First-principles data

Cs2TlRuF6(110) surface (Fm-3m), 13.0 Å slab | DFT-PBEsol | density of states within about 0.2 eV of the Fermi level 0.730 states/eV per atom | spin polarisation near the Fermi level -99.56 % | largest spin moment on one atom 0.767 μB
Fe2Ni3Cu(110) surface (P4/mmm), 3.5 Å slab | DFT-PBEsol | density of states within about 0.2 eV of the Fermi level 1.195 states/eV per atom | spin polarisation near the Fermi level -61.33 % | largest spin moment on one atom 2.913 μB
BaAg3Sn(100) surface (I4mm), 7.4 Å slab | DFT-HSE06 | density of states within about 0.2 eV of the Fermi level 0.470 states/eV per atom
BaIr2Sn2(100) surface (P4/nmm), 4.5 Å slab | TASK | density of states within about 0.2 eV of the Fermi level 0.436 states/eV per atom
Nb4W3Mo2(10-10) surface (P-3m1), 11.7 Å slab | r²SCAN+SOC (remark: doubtful) | density of states within about 0.2 eV of the Fermi level 0.768 states/eV per atom
Y3ScIn4, (110) film, about 10 Å thick, with Zn for the outermost In | DFT-r2SCAN | density of states within about 0.2 eV of the Fermi level 0.979 states/eV per atom
Ti5In4Al (P4/mmm), (101) surface, 8.7 Å film | HSEsol | density of states within about 0.2 eV of the Fermi level 0.495 states/eV per atom
VSe5 (Cmcm), two-dimensional (2D) nanosheet, 1-layer | rVV10 (remark: doubtful: the k-mesh, or the interpolation on it, may be too coarse) | density of states within about 0.2 eV of the Fermi level 0.132 states/eV per atom
AuCu2Sn4, slab cut parallel to the (0001) plane, ca. 9 Å thick, in the ordered crystal's own setting | DFT-PBEsol | density of states within about 0.2 eV of the Fermi level 0.490 states/eV per atom
TiPt (P4/mmm), (110) surface, 5.9 Å film | r²SCAN+SOC | density of states within about 0.2 eV of the Fermi level 1.515 states/eV per atom
HfAl, slab cut parallel to the (110) plane, thickness ≈ 12 Å, Zr substituted for the outermost Hf | rev-vdW-DF2 | density of states within about 0.2 eV of the Fermi level 0.903 states/eV per atom
MnFeSi2 (P21), (100) surface, 8.9 Å film | DFT-HSE06 | density of states within about 0.2 eV of the Fermi level 0.234 states/eV per atom | spin polarisation near the Fermi level -2.52 % | largest spin moment on one atom 3.599 μB
CaMnSb2 (P4/nmm) | DFT-HSE06 (remark: not the ground state) | density of states within about 0.2 eV of the Fermi level 0.325 states/eV per atom | spin polarisation near the Fermi level 0.41 % | largest spin moment on one atom 4.285 μB
ZrTiSiGe(010) surface (Pm), 16.6 Å slab | DFT-r2SCAN | density of states within about 0.2 eV of the Fermi level 0.447 states/eV per atom
Au5Cu (Cmmm) | HSE12s | density of states within about 0.2 eV of the Fermi level 0.213 states/eV per atom
Ca4Ga2Al (R-3m) | DFT-r2SCAN | density of states within about 0.2 eV of the Fermi level 0.462 states/eV per atom
Ti5IrGa2 (I4/mmm) | r²SCAN+D3(BJ) | density of states within about 0.2 eV of the Fermi level 0.604 states/eV per atom
PtPdSi2 (Pmc21), (010) surface, 12.0 Å film | DFT-PBEsol | density of states within about 0.2 eV of the Fermi level 0.489 states/eV per atom
MoRu2Ni2(110) surface (I4mm), 7.4 Å slab | DFT-HSE06 | density of states within about 0.2 eV of the Fermi level 0.900 states/eV per atom
Nb4SnC2P(11-20) surface (P-6m2), 6.5 Å slab | DFT-r2SCAN | density of states within about 0.2 eV of the Fermi level 0.544 states/eV per atom
Ir2PdSn4(10-11) surface (R-3m), 10.8 Å slab | DFT-r2SCAN | density of states within about 0.2 eV of the Fermi level 0.537 states/eV per atom
TaNb11, (001) film, about 15 Å thick, with W for the outermost Nb | DFT-PBEsol | density of states within about 0.2 eV of the Fermi level 1.477 states/eV per atom
CaLaZnIn (F-43m) | HISS | density of states within about 0.2 eV of the Fermi level 0.342 states/eV per atom | mean Fermi velocity 6.290 10⁵ m/s
La2NiCuGe2(11-20) surface (P-6m2), 4.2 Å slab | r²SCAN+rVV10 | density of states within about 0.2 eV of the Fermi level 0.947 states/eV per atom
Ba6Mg2In(100) surface (Fmmm), 12.1 Å slab | r²SCAN+SOC | density of states within about 0.2 eV of the Fermi level 1.037 states/eV per atom
CaAuZn3 (I4mm), (100) surface, 8.1 Å film | WC | density of states within about 0.2 eV of the Fermi level 0.469 states/eV per atom
CaRh2Al2 (P4/nmm), (100) surface, 6.4 Å film | DFT (LDA) | density of states within about 0.2 eV of the Fermi level 0.463 states/eV per atom
Sc6AsS5(010) surface (C2/m), 16.5 Å slab | r²SCAN+rVV10 | density of states within about 0.2 eV of the Fermi level 0.450 states/eV per atom
Sc4Ni5Zn(110) surface (P4/mmm), 6.6 Å slab | DFT-r2SCAN | density of states within about 0.2 eV of the Fermi level 0.668 states/eV per atom
perovskite GdVO3(100) surface, 5.6 Å slab | DFT-PBEsol (remark: not the ground state) | density of states within about 0.2 eV of the Fermi level 1.123 states/eV per atom | spin polarisation near the Fermi level -3.69 % | largest spin moment on one atom 6.880 μB
ThPt2(001) surface (I4/mmm), 7.2 Å slab | SOGGA | density of states within about 0.2 eV of the Fermi level 0.347 states/eV per atom
TiRh2Al(100) surface (I4/mmm), 8.2 Å slab | DFT-r2SCAN | density of states within about 0.2 eV of the Fermi level 0.668 states/eV per atom